Computed values

Compound & System & Theory & Remark & WF [eV] \\
\hline
ZrPb3S8 & two-dimensional (2D) nanosheet, cell parameters taken from ZrSn3S8 & DFT-PBE & doubtful & 6.44 \\